Calculated properties

| compound | case | theory | remark | Frenkel–Kontorova width of a shear-type domain wall [nm] |
|---|---|---|---|---|
| bilayer of GaSe-type GaInS2 (S-Ga-In-S from the bottom) on GaSe-type GaInS2 (S-In-Ga-S from the bottom) sliding from AbbA BccB to AbbA CaaC stacking | bottom-up stacking notation, uppercase anions | optB86b-vdW | the same calculation in r2SCAN+rVV10 missed its lab check | 3.59 |